Calculated properties

Within ωB97M-V//r2SCAN+rVV10, the etch reaction LaCl3(s) + 2 iPrOH(g) → LaCl(OiPr)2(g) + 2 HCl(g) of bulk crystalline LaCl3 [P63/m] (remark: only r2SCAN+rVV10 has a lab check's verdict) is found to have a ΔE_rxn per atom removed (overall reaction) of 4.79 eV. the fragmentation of surface-bound Mo(NH2)Cl into surface-bound MoCl and NH2 on the (001) face of beta-Mo2N terminated by molybdenum and nitrogen was studied in harmonic transition-state theory on optB88-vdW//rev-vdW-DF2 (remark: the same calculation in rev-vdW-DF2 missed its lab check on barriers), where its 300 °C reverse rate constant per site at unit coverages, log10(k/s⁻¹) equals 8.9.